Calculated properties

Compound  Symmetry  System  Theory  Remark  Result  observed
Nb3Hf2N5  R-3m, No. 166  -  PET-MAD-S 1.6 (machine-learned potential)  -  modulus of rigidity (Hill average) 105.4 GPa; isotropic Young's modulus in the Voigt–Reuss–Hill (VRH) scheme 274.6 GPa; elastic stiffness constant C11 361.1 GPa; elastic stiffness constant C12 144.3 GPa; elastic stiffness constant C13 183.8 GPa; elastic stiffness constant C33 337.4 GPa  -
GdB6  Pm-3m  -  PBEsol  -  a 4.089 Å; theoretical density 5.394 g cm⁻³; ⟨d_NN⟩ 1.823 Å  a = 4.12 Å (D2_1 (CaB6 type)), density 5.3 g/cm³ (cubic, CsCl type)
CdMgSSe  R3m, No. 160  [0001] axis strained by +2.4%, remaining dimensions unchanged  PET-OMat-S (machine-learned potential)  without LO-TO splitting  highest Γ-point phonon frequency 306 cm⁻¹  -
MnFe3  P4/mmm  -  PBEsol  -  ω_p ∥ c 5.075 eV; direction-averaged ρλ 7.207 10⁻¹⁶ Ω m²; in-plane ρ_0 × λ (⊥ c) 6.983 10⁻¹⁶ Ω m²; ρ_0 × λ (∥ c) 7.701 10⁻¹⁶ Ω m²  -